We ran r2SCAN+SOC on the (001) surface of MgZr3 (Pmmn) (11.0 Å film) and found that its E_vac − EF is 3.56 eV. We ran DFT-r2SCAN on the (010) surface of Co6Al5Ge (Cmmm) (6.0 Å film) (remark: doubtful) and found that its E_vac − EF is 4.87 eV. When the (11-20) facet of CoAuSn₆ (R-3, #148) (slab thickness = 12.6 Å) is calculated with DFT-r2SCAN, the E_vac − EF is 4.29 eV. When the (110) facet of quaternary Heusler CrFeCoGe (slab thickness = 4.0 Å) is calculated with BEEF-vdW (remark: doubtful), the E_vac − EF is 4.64 eV. When the (110) facet of Pd₄NiIn₅ (P4/mmm, #123) (slab thickness = 6.8 Å) is calculated with r2SCAN+rVV10, the E_vac − EF is 4.54 eV. We ran mBEEF on the (110) facet of TiVC (I4₁md, #109) (slab thickness = 6.4 Å) and found that its E_vac − EF is 4.22 eV. When the (100) facet of Sr₂As (I4/mmm, #139) (slab thickness = 9.5 Å) is calculated with DFT-r2SCAN, the E_vac − EF is 2.38 eV. When the (100) facet of La₂Ag₂O₅ (C2/m, #12) (slab thickness = 18.4 Å) is calculated with DFT-PBEsol (remark: doubtful), the E_vac − EF is 4.79 eV.